| formula | symmetry | system | method | remark | result |
|---|---|---|---|---|---|
| low-density non-crystalline InGaZnO4 (mass density 5.53 g/cm³) | - | O atom (bonded to 3 Ga and 1 Zn at 1.92 to 2.14 Å), pristine, quenched model 7 | LAK on r²SCAN geometries | such values missed their lab check; a learned potential made the glass | C_Q (e²qQ/h) of ¹⁷O 3.97 MHz |
| low-cristobalite SiO2 (101) facet terminated by single silanols at 4.9/nm² | - | Ga atom (in C6H19GaN3; bonded to 3 N, and to O of the surface) of reacted Ga(NMe2)3 (turned into C6H19GaN3 (with H from the slab, on O)), adsorbed at a surface density of 0.61 × 10¹⁴ per cm² | r²SCAN+rVV10 | other products may be lower | d_min(Ga–N) 1.83 Å; longest Ga–N bond length 2.07 Å; adsorbate–substrate bond distance d(Ga–O) 1.84 Å; vertical distance above the highest heavy atom of the adsorbate-free surface 1.4 Å |
| Si(100)-(2×1), with one H on each dimer atom | - | etch step (*Si)SiCl3 + HCl(g) → *SiH + SiCl4(g) (HCl breaking the last Si-Si back bond; once the site has reacted with 2 HCl), 1.18 nm² cell | transition-state theory on ωB97M-V//r²SCAN+rVV10 | r2SCAN+rVV10 missed its lab check on barriers; a lower path may exist; other bonds change too | log10 of the rate of passing over the activation barrier in s⁻¹ per available site, gas reactant at 1 Torr, 25 °C -36.2; log10 of the rate of passing over the activation barrier in s⁻¹ per available site, gas reactant at 1 Torr, 250 °C -19.4; log10 of the rate of passing over the activation barrier in s⁻¹ per available site, gas reactant at 1 Torr, 600 °C -10.3; log10 of the unimolecular rate constant in s⁻¹ at 25 °C, adsorbed state to transition state -30.0; log10 of the unimolecular rate constant in s⁻¹ at 250 °C, adsorbed state to transition state -12.2 |
| amorphous Al2O3 surface with an F coverage of 7.2 nm⁻² | - | reaction Al(HCOO)3* → Al vacancy + Al(HCOO)3(g) at a top Al atom (originally bonded to 2 O and 2 F), 1.11 nm^2 surface supercell | RPBE//r²SCAN+rVV10 | not checked against measurements; one patch of a glass that a learned potential made; the surface is metastable, as it has a lower form | etch product desorption energy 1.52 eV |
| TaBr5 adsorbed on Al-terminated Al3Ta(110) precovered with 7.2 Br per nm² | - | 1.4 nm² cell | optB88-vdW//rev-vdW-DF2 | the same calculation in rev-vdW-DF2 missed its lab check on clean surfaces; the surface itself rearranges; may include a further rebuilding of the surface; it binds differently on the clean surface | adsorption energy relative to that on the clean surface (positive = destabilized) 1.71 eV |
| ruthenium metal | P6_3/mmc | free-standing (11-20) nanofilm (thickness 0.95 nm), 7 ML, T = 300 K, I ∥ [0001] | r²SCAN | not checked against measurements; magnetic here, unlike the bulk, perhaps spuriously; functionals differ widely on its moments | G_ball/W 13.9 G₀/nm; Sharvin conductance per unit area 1.13 ×10¹⁵ S/m²; conductance per unit cross section relative to bulk in the ballistic limit 0.675; (σ/τ)/(σ/τ)_bulk at equal constant τ 0.361; G↑/(G↑ + G↓) in the ballistic limit (↑ = majority spin) 50 % |
| conversion of Al(N(CH3)2)(acac)* to Al(acac)* plus N(CH3)2* on an Al3Sc(111) slab with a mixed Al/Sc top layer | - | acac: acetylacetonate | RPBE//rev-vdW-DF2 | - | activation barrier relative to the adsorbed reactant 0.97 eV |
| reaction Rh(Me-amd)(CO)2* → Rh(Me-amd)(CO)* + CO* on Al/Rh-terminated RhAl(110) | - | Me-amd: N,N'-dimethylacetamidinate | r²SCAN+rVV10//rev-vdW-DF2 | the same calculation in rev-vdW-DF2 missed its lab check | activation barrier relative to the adsorbed reactant 0.53 eV; apparent activation energy relative to the gas-phase reactant -2.89 eV |
| gaseous GeMe(OMe)3⁺ | - | doublet, cation of: trimethoxy(methyl)germane | ωB97X-D3(BJ) | - | lowest Hirshfeld spin density on a single methoxy group 0.00; max Hirshfeld ρ_spin(OMe) over individual ligands 0.96 |
| bare monoclinic HfO2(001) | - | ordered monolayer of the thiol C11H24S (R-SH → RS* + H*, R = undecyl, H* on a surface anion), 2.53 molecules per nm², 2 per cell | BEEF-vdW on rev-vdW-DF2 geometries | this kind of calculation missed its lab check; such changes were mostly too negative; includes a rearrangement of the surface | work function change upon coating (vacuum level shift, no band bending) -0.44 eV |